bare (111)-oriented copper surface, ordered monolayer of the phosphonic acid C6H6F9O3P (R-PO(OH)2 → RPO3H* + ½ H2, R = 1H,1H,2H,2H-perfluorohexyl)
functional: BEEF-vdW on rev-vdW-DF2 geometries
remark: not checked against measurements; a small difference, which magnifies errors
reaction energy per added molecule (on going from 2.60 to 3.04 per nm², negative if favourable): -3.1 eV
reaction energy per added molecule (on going from 3.04 to 3.64 per nm², negative if favourable): -1.1 eV

methylated a-SiO2 (SiOCH model) with 2.8 Si-CH3 and 1.4 OH per nm², inhibitor layer of (diethylamino)trimethylsilane (bound by SiMe3(NEt2) + H* → SiC3H9* + C4H11N), 1.45 nm² periodic slab model
functional: rev-vdW-DF2//r2SCAN+rVV10
remark: r2SCAN+rVV10 missed its lab check on layers' densities and losses; another form might fill its gaps; one patch of a glass that a learned potential made; the slab may have a lower form
reaction energy per added molecule (from 0 to 0.7 per nm²): -1.00 eV
reaction energy per added molecule (from 0.7 to 1.4 per nm²): 0.26 eV

amorphous HfO2 with 6.7 F per nm², inhibitor layer of (dimethylamino)trimethylsilane (bound by SiMe3(NMe2) + F* → C2H6N* + SiC3H9F), 1.19 nm² cell
functional: ωB97M-V//r2SCAN+rVV10
remark: r2SCAN+rVV10 missed its lab check on layers' densities and losses; one patch of a glass that a learned potential made; the slab has a lower form; this layer may not form
reaction energy per added molecule (from 0 to 0.8 per nm²): -0.39 eV
reaction energy per added molecule (from 0.8 to 1.7 per nm²): -0.14 eV

Mo (110), bare, inhibitor layer of pyrrole (bound by pyrrole → C4H4N* + ½ H2), 1.54 nm² periodic slab model
functional: RPBE//r2SCAN+rVV10
remark: r2SCAN+rVV10 missed its lab check on layers' densities and losses; the full layer is unfavourable at 200 °C and 100 Pa
reaction energy per added molecule (from 3.9 to 4.6 per nm²): 1.48 eV
reaction energy per added molecule (from 4.6 to 5.2 per nm²): 1.24 eV

W (110), bare, inhibitor layer of pinacolborane (bound by HBpin → BC6H12O2* + ½ H2), 1.48 nm² periodic slab model
functional: rev-vdW-DF2//r2SCAN+rVV10
remark: r2SCAN+rVV10 missed its lab check on layers' densities and losses; its electronic state is in doubt; this form may be reached only by further steps
reaction energy per added molecule (from 2.7 to 3.4 per nm²): 3.34 eV

bare TiN(100) surface, inhibitor layer of 1-hexyne (bound by BuCCH → C6H9* + ½ H2), 1.78 nm² periodic slab model
functional: RPBE//r2SCAN+rVV10
remark: r2SCAN+rVV10 missed its lab check on layers' densities and losses; its electronic state is in doubt; the full layer is unfavourable at 200 °C and 100 Pa
reaction energy per added molecule (from 5 to 5.6 per nm²): 1.08 eV
reaction energy per added molecule (from 5.6 to 6.2 per nm²): 2.30 eV